When pyrochlore Mn₂In₂O₇ is calculated with classical Monte Carlo in a field (on HSE06's couplings and r2SCAN+U's moments), the volumetric ΔS_max magnitude (0–5 T) is 36.8 mJ/(cm³ K) and the maximum magnetic entropy change for a field change of 5 T is 5.7 J/(kg K). We ran classical Monte Carlo in a field (on HSE06's couplings and r2SCAN's moments) on CdCr2Te4 [Fd-3m] and found that its volumetric ΔS_max magnitude (0–5 T) is 14.7 mJ/(cm³ K) and its maximum magnetic entropy change for a field change of 5 T is 2.4 J/(kg K).